hybrid DFT (HSE06) predicts that a neutral single vacancy (site 2 of 2) in iridium (space group C2/m) (27-atom supercell, referenced to the pure elements) (remark: doubtful: it includes the strain energy of another functional's geometry) has a defect formation energy of 2.02 eV.